Task: estimate the PBEsol result for Pd2GeSi [P21/m].
Answer: calculated density 8.544 g/cm^3, average distance from each atom to its closest neighbor 2.451 Å, unit cell dimension a 5.640 Å, lattice parameter b 3.500 Å, c 6.174 Å and interaxial angle β in the conventional cell 90.03 deg

Q: What does PBEsol give for Au2Na [Fd-3m] (+1.5% uniaxial strain along [110], other dimensions held)?
A: The density of states within about 0.2 eV of the Fermi energy is 0.231 states/eV per atom, the elastic strain energy is 1.900 meV per atom and the uniaxial stress σ (positive in tension) is 2.017 GPa.